According to HSE06, a neutral missing Sn atom (VSn) (site 1 of 3) in AuCu₄Sn₃ (space group Pmm2) (supercell size: 32 atoms, reference: pure elements) (remark: doubtful: it includes the strain energy of another functional's geometry) has a defect formation energy of 1.56 eV.
According to PET-OMat-S (machine-learned potential), a neutral missing Cs atom (VCs) (4-fold site) in Cs₄ZnAs₂ (space group R3̄m) (supercell size: 28 atoms, reference: pure elements) has a defect formation energy of 1.04 eV.
According to optB86b-vdW, a neutral Ag-on-Pt antisite in PtPd2Ag3 (space group P-3m1) (36-atom cell, from the pure elements) (remark: doubtful: it includes the strain energy of another functional's geometry) has a defect formation energy of -0.26 eV.
At the r²SCAN level, a neutral missing Al atom (VAl) (site 2 of 5) in Y₂CuAl₇ (space group P4mm) (supercell size: 30 atoms, reference: pure elements) shows a defect formation energy of 0.35 eV.
At the rVV10 level, a neutral Ni-on-As antisite defect (NiAs) in gersdorffite-P213 (nickel sulfarsenide) (supercell size: 24 atoms, reference: pure elements) (remark: doubtful: it includes the strain energy of another functional's geometry) shows a defect formation energy of 1.31 eV.
According to rev-vdW-DF2, a neutral missing Se atom (VSe) in ordered WSe₀.₅Te₁.₅ (space group P6̄m2) (supercell size: 48 atoms, reference: pure elements) (remark: doubtful: it includes the strain energy of another functional's geometry) has a defect formation energy of 3.80 eV.
According to PBEsol, a neutral missing Sn atom (VSn) (site 5 of 6) in Sn₆GeSi₅ (space group P3m1) (supercell size: 36 atoms, reference: pure elements) has a defect formation energy of 2.92 eV.
At the PET-OMat-S (machine-learned potential) level, neutral interstitial He (Heᵢ) in CrAl₇ (space group Fm3̄m) (32-atom cell, Al-rich growth conditions) shows a defect formation energy of 4.69 eV.
At the r²SCAN+SOC level, a neutral missing Ge atom (VGe) (site 1 of 3) in La₂Pd₃RuGe₄ (space group P4̄m2) (supercell size: 30 atoms, reference: pure elements) (remark: doubtful: it includes the strain energy of another functional's geometry) shows a defect formation energy of 1.13 eV.
At the HSE06 level, a neutral missing Ta atom (VTa) (site 2 of 3) in Ta₃WMo₈ (space group P1) (supercell size: 24 atoms, reference: pure elements) (remark: doubtful: it includes the strain energy of another functional's geometry) shows a defect formation energy of 4.98 eV.
According to MACE-MPA-0 (machine-learned potential), a neutral missing Au atom (VAu) in BaAuAgGe₂ (space group I4̄m2) (supercell size: 25 atoms, reference: pure elements) has a defect formation energy of 1.02 eV.
According to r²SCAN, a neutral missing Ni atom (VNi) (5-fold site) in HfTiNi₂Si₈ (space group P1) (supercell size: 36 atoms, reference: pure elements) has a defect formation energy of 1.33 eV.
At the rev-vdW-DF2 level, a neutral Ag-on-Sc antisite in ScAg2Sb (space group P4/mmm) (32-atom cell, from the pure elements) (remark: doubtful: it includes the strain energy of another functional's geometry) shows a defect formation energy of 2.58 eV.
At the PBEsol level, a neutral Zn-on-Ca antisite in Ca2Ir4ZnGa3 (space group P-4m2) (30-atom cell, from the pure elements) shows a defect formation energy of 2.62 eV.
At the r²SCAN level, a neutral missing Mg atom (VMg) in MgScCu₂Ga₂ (space group P3̄m1) (supercell size: 36 atoms, reference: pure elements) shows a defect formation energy of 1.98 eV.
According to r²SCAN+SOC, a neutral La vacancy (site 2 of 3) in La5Ti2O12 (space group C2/m) (38-atom cell, from the pure elements) (remark: doubtful: it includes the strain energy of another functional's geometry) has a defect formation energy of 15.40 eV.
At the PBEsol level, neutral interstitial He (Heᵢ) in KLiHgF₆ (space group P312) (supercell size: 27 atoms, reference: pure elements) shows a defect formation energy of 0.17 eV.
At the TM level, a neutral Mo-on-Cr antisite in Mo4Cr (space group I4/m) (25-atom cell, Mo-rich) (remark: doubtful: it includes the strain energy of another functional's geometry) shows a defect formation energy of 0.09 eV.
At the r²SCAN level, a neutral O interstitial in Hf4SnC2Bi (space group P-6m2) (32-atom cell, from the pure elements) (remark: doubtful) shows a defect formation energy of -2.46 eV.
At the optB88-vdW level, a neutral missing Cr atom (VCr) in ZrCrB (space group P4/nmm) (supercell size: 24 atoms, reference: pure elements) (remark: doubtful: it includes the strain energy of another functional's geometry) shows a defect formation energy of 2.69 eV.
At the LDA level, a neutral missing Ga atom (VGa) (site 2 of 3) in Ga₃AlP₃As (space group Pmm2) (supercell size: 32 atoms, reference: pure elements) (remark: doubtful: it includes the strain energy of another functional's geometry) shows a defect formation energy of 4.51 eV.
According to r²SCAN+D4, a neutral missing Na atom (VNa) in Na₂BaSiSe₄ (space group I4̄2m) (supercell size: 32 atoms, reference: pure elements) has a defect formation energy of 3.09 eV.
At the optB88-vdW level, a neutral missing Ni atom (VNi) in ScIrNiIn (space group F4̄3m) (supercell size: 32 atoms, reference: pure elements) (remark: doubtful: it includes the strain energy of another functional's geometry) shows a defect formation energy of 0.27 eV.
According to PET-OMat-S (machine-learned potential), a neutral missing Ni atom (VNi) (site 2 of 5) in CrNi₁₄Ga (space group P4/mmm) (supercell size: 32 atoms, reference: pure elements) has a defect formation energy of 1.42 eV.